crystal & space group & theory & mean atomic volume [Å³ per atom] \\
\hline
LiCaYS3 & C2/m & DFT-r2SCAN & 21.2 \\
VMo2Te6 & C2/m & r2SCAN+rVV10 & 26.2 \\
RaMnF5 & P212121 & r2SCAN+U & 15.0 \\
Tl3NpSb2Te6 & C2/m & r2SCAN+rVV10 & 34.3 \\
C2H6FeO6 & P2_1/c & r2SCAN+U+rVV10 & 9.4 \\
La6SeBr8 & R-3 & r2SCAN+rVV10 & 31.6 \\
Er6Co30P19 & P-6 & DFT-r2SCAN & 11.8 \\
Y3ZrIn4 & P4/mmm & DFT-r2SCAN & 25.4 \\